Computed values

Crystal  Space group  Functional  Result
ReO3-type CaHfF6  -  r2SCAN + spin-orbit coupling  valence-band ΔSO 0.032 eV; spin splitting ΔEVB 0.00 meV; valence-band spin-splitting strength αv 0.00 eV Å; conduction-band spin splitting 0.00 meV; linear spin-splitting coefficient of the conduction band 0.00 eV Å
cubic K2InPuO6  Fm-3m, #225  r2SCAN meta-GGA  formation energy per atom -2.19 eV per atom